Computed values

1. Ba2TiO4 (barium orthotitanate) in P21/c: r²SCAN electron effective mass in a direction tilted 14 degrees from the perpendicular to the ab plane 0.77 m_e, effective mass m_n* for electrons 14° away from the a axis 1.4 m_e, electron mass parallel to the b-axis 2.2 m_e
2. Cs3PO4 (cesium phosphate) in Pnma: r²SCAN electron mass parallel to the b-axis 0.55 m_e, electron effective mass along a 0.63 m_e, effective mass of electrons along the crystallographic c axis 0.67 m_e
3. La2SeF4 in P42/mnm: r²SCAN effective mass of conduction electrons within the a–b plane 5.0 m_e, effective mass of electrons along the crystallographic c axis 1.2 m_e
4. ThO2 (thorium dioxide) in Pnma: r²SCAN electron effective mass along a 1.4 m_e, effective mass of electrons along the crystallographic c axis 1.9 m_e, electron mass parallel to the b-axis 2.2 m_e
5. CsBiMgSe3 in P21/m: r2SCAN+rVV10 electron mass parallel to the b-axis 0.18 m_e, m_e* at 6° from the (100) plane normal 0.92 m_e, m_e* (6° from [001]) 3.3 m_e
6. NaSmCl4 in P-1: r2SCAN+rVV10 effective mass m_n* for electrons 19° away from the a axis 1.1 m_e, effective mass of electrons (18° from the normal to the a–c plane) 1.5 m_e, m_e* (6° from [001]) 12 m_e
7. TlSrBr2Cl in Cmcm: r2SCAN+rVV10 electron effective mass along a 0.45 m_e, effective mass of electrons along the crystallographic c axis 0.61 m_e, electron mass parallel to the b-axis 0.78 m_e
8. Ba3Hf2TiO9 in P-3m1: r²SCAN effective mass of conduction electrons within the a–b plane 0.91 m_e, effective mass of electrons along the crystallographic c axis 0.97 m_e
9. Y2BiFeO7 in Imma: r2SCAN+U electron effective mass along a 0.45 m_e, effective mass of electrons along the crystallographic c axis 0.62 m_e, electron mass parallel to the b-axis 0.69 m_e
10. SrNiIO6 in C2: r²SCAN m_e* at 19° from the (100) plane normal 2.2 m_e, electron mass parallel to the b-axis 4.5 m_e, m_e* (19° from [001]) 8.9 m_e
11. BaGa2SiO6 in C2/c: r²SCAN m_e* (2° from [001]) 0.37 m_e, m_e* at 2° from the (100) plane normal 0.49 m_e, electron mass parallel to the b-axis 0.51 m_e
12. Mg4FeO5 in P-1: r2SCAN+U m_e* at 6° from b 4.2 m_e, electron effective mass in a direction tilted 3 degrees from the perpendicular to the ab plane 5.9 m_e, effective mass m_n* for electrons 10° away from the a axis 7.5 m_e
13. C14H6CrO6S in P-1: r2SCAN+rVV10 m_e* at 3° from b 4.5 m_e, effective mass m_n* for electrons 6° away from the a axis 13 m_e
14. TlHg2PuBr8 in P-1: r2SCAN+rVV10 electron effective mass in a direction tilted 12 degrees from the perpendicular to the ab plane 14 m_e
15. Zn4MnO5 in P3m1: r2SCAN+U effective mass of conduction electrons within the a–b plane 0.23 m_e, effective mass of electrons along the crystallographic c axis 0.28 m_e
16. NaCr2RhO8 in C2/m: r²SCAN electron effective mass along a 0.86 m_e, electron mass parallel to the b-axis 0.99 m_e, m_e* (⊥ ab) 5.2 m_e
17. C8H6Cl3NO in Pc: r2SCAN+rVV10 effective mass m_n* for electrons 27° away from [10−1] 3.6 m_e, electron mass parallel to the b-axis 4.0 m_e, effective mass m_n* for electrons 21° away from [101] 4.8 m_e
18. BaCa2CdBr8 in P2/m: r2SCAN+rVV10 effective mass m_n* for electrons 15° away from [10−1] 0.56 m_e, electron mass parallel to the b-axis 0.58 m_e, effective mass m_n* for electrons 13° away from [101] 0.66 m_e
19. GaNb(PO4)2(SO4) in Cc: r²SCAN effective mass of electrons along the crystallographic c axis 2.7 m_e, electron mass parallel to the b-axis 3.7 m_e, m_e* (⊥ bc) 46 m_e
20. C13H20O3 in P-1: r2SCAN+rVV10 m_e* (15° from [001]) 6.6 m_e, effective mass m_n* for electrons 3° away from the a axis 20 m_e
21. Tl2HgVCl6 in I4/m: r2SCAN+U+rVV10 effective mass of conduction electrons within the a–b plane 0.70 m_e, effective mass of electrons along the crystallographic c axis 0.76 m_e
22. Ba3(Te2O5)(TeO3)Br2 in Pnma: r²SCAN electron mass parallel to the b-axis 3.0 m_e, electron effective mass along a 3.5 m_e
23. SbSeI (antimony selenoiodide) in Pnma: r2SCAN+rVV10 electron mass parallel to the b-axis 0.20 m_e, effective mass of electrons along the crystallographic c axis 0.33 m_e, electron effective mass along a 1.0 m_e
24. Ho2O2S (holmium oxysulfide) in P-3m1: r²SCAN effective mass of conduction electrons within the a–b plane 0.61 m_e, effective mass of electrons along the crystallographic c axis 0.82 m_e